Computed values

Within r²SCAN+rVV10, SiC in P63/mmc, no. 194 (remark: doubtful: it includes the strain energy of another functional's geometry) is found to have a total-energy difference E − E_P63mc of 839.9 meV per atom.
zincblende ZnS in F-43m, no. 216 was studied in GGA-PBE, where its total-energy difference E − E_P63mc equals -0.76 meV per atom.